First-principles data

MgMn2Hg2Te5 (Cm) (ferromagnetic) was studied in DFT-PBEsol, where its formation energy equals -0.18 eV atom⁻¹.
BaSrTiS4 (I4mm) was studied in DFT-HSE06, where its calculated direct gap E_g,dir equals 0.818 eV.
Ag2MnGeSe4 (I-42m) was studied in DFT-PBEsol, where its transverse acoustic velocity v_T in polycrystalline form equals 1.584 km s⁻¹ and its elastic Debye temperature θ_D equals 183.4 K.
Within DFT-r2SCAN, CoIn8 (P-62m) (-1.5% (0001) biaxial strain) is found to have a mean atomic volume of 23.1 Å³ per atom.
Within AM05, CaO2 (I4/mmm) (at 4 gigapascals) is found to have a mean atomic volume of 11.6 Å³ per atom.
Within RPA@r2SCAN, CdPt2Al (P4/mmm) is found to have a formation energy of -0.80 eV atom⁻¹.
Mn4RuGe (Cmmm) was studied in MACE-MPA-0 (machine-learned potential), where its formation energy equals -0.09 eV atom⁻¹.
Within PET-OMAD-S (machine-learned potential), BaIrRh2In4 (R-3m) (+4.5% biaxial (11-20) strain at constant perpendicular cell length) is found to have a total energy per atom referenced to zero strain of 36.98 meV atom⁻¹ and an average in-plane stress (σ_xx + σ_yy)/2 (tensile > 0) of 5.277 GPa.
YFeO3 (R-3c) was studied in DFT-PBEsol (remark: doubtful), where its formation energy equals -2.47 eV atom⁻¹.
Within DFT-r2SCAN, AgGaSe2 (Ama2) is found to have a density of electronic states g(E) within roughly 0.4 eV on either side of the Fermi level of 0.144 states/eV per atom.
Sc5Ni (P6_3/mmc) was studied in OFR2 (remark: doubtful: it includes the strain energy of another functional's geometry), where its formation energy equals 0.01 eV atom⁻¹.
Within DFT-PBEsol, Ru3Cu2Co2 (C2/m) (on the lattice of Ru3Rh2Co2) is found to have a mean nearest-neighbour distance of 2.534 Å and an average nearest-neighbor distance at the 12-coordinate Cu site of 2.630 Å.
RbPbCl3 (R-3c) was studied in DFT-r2SCAN, where its hole conductivity effective mass (directional harmonic mean) equals 0.330 m_e.
Within r2SCANh, Cd2Hg3Se2TeS2 (Pm) (at 3 gigapascals) is found to have a calculated direct gap E_g,dir of 0.552 eV.
Within vdW-DF2, Si9C7 (R3m) (at 2 gigapascals) (remark: doubtful) is found to have a density of electronic states g(E) within roughly 0.4 eV on either side of the Fermi level of 0.220 states/eV per atom.
scheelite SrWO4 (I4_1/a) (-3% uniaxial strain parallel to [110]) was studied in PET-OMat-S (machine-learned potential), where its total energy per atom referenced to zero strain equals 3.765 meV atom⁻¹ and its σ_uniaxial (tensile > 0) equals -2.613 GPa.